Calculated properties

1. B$_{2}$O$_{3}$ [C2, No. 5]: r2SCAN+rVV10 ΔH$_{f}$ -2.5 eV atom⁻¹; vs lab value: B2O3 (phase not stated): formation enthalpy = -303.64 kcal/mol, or -2.6334 eV/atom (298 K, crystalline, not glass)
2. BaCaPt [Pnma, No. 62], spin-restricted: DFT (r2SCAN) ΔH$_{f}$ -0.7 eV atom⁻¹
3. KNbWO$_{6}$ [Pnma, No. 62]: DFT (r2SCAN) ΔH$_{f}$ -2.6 eV atom⁻¹
4. hexagonal Y4GaAlSi6 [P-6m2]: DFT (r2SCAN) ΔH$_{f}$ -0.6 eV atom⁻¹